formula	symmetry	case	theory	result	lab value
ZnTe	Pmmn, no. 59	In atom occupying a Zn lattice site (site 1 of 2), 1 in every 12 substituted	PBEsol	cell parameter a 4.305 angstrom; b-axis length 13.47 angstrom; lattice parameter c 6.438 angstrom; average distance from the impurity site to the 4 nearest atoms 2.880 angstrom; relative change in volume per atom 2.073 %	-
tetragonal BaTiO3	P4mm	-	HSE06	cell parameter a 3.951 angstrom; lattice parameter c 4.132 angstrom; mass per unit volume 6.003 g/cm3; average distance from each atom to its closest neighbor 2.069 angstrom; avg. distance from Ti to its 6 NNs 2.011 angstrom	a = 3.99, c = 4.03 Å (tetragonal perovskite, 298 K, diffraction), density 6.02 g/cm³ (300 K)
InPd2Sb	P-6m2, no. 187	Bi atom occupying a Sb lattice site, 1 in every 8 substituted	r²SCAN	cell parameter a 4.116 angstrom; lattice parameter c 5.547 angstrom; average distance from the impurity site to the 6 nearest atoms 2.822 angstrom; relative change in volume per atom 0.618 %	-
Al3Co2RhHf3	P31m, no. 157	-	r²SCAN	cell parameter a 6.895 angstrom; lattice parameter c 3.446 angstrom	-